DFT results

Crystal	Symmetry	System	Method	Remark	E_form [eV]
B2Nb	P6/mmm, No. 191	neutral missing boron atom, with pure boron as the reservoir for the removed atom	r2SCAN+rVV10 on rescaled r2SCAN geometries	not checked against measurements; the real crystal is probably full of vacancies, unlike this ideal one	0.2
C2SiTi3	P63/mmc, No. 194	neutral missing silicon atom, with pure silicon as the reservoir for the removed atom	PBEsol on rescaled r2SCAN geometries	not checked against measurements	2.4